ordered Hf0.25Zr1.75O3S (P21) by r²SCAN -> heat of formation -3.24 eV/atom
zinc-blende ZnS (F-43m) by Meep, on r2SCAN+rVV10 with the gap of HSE06 -> wire-grid polarisation extinction ratio for 193 nm light 24.7 dB, wire grid polarizer transmission (193 nm) 8 %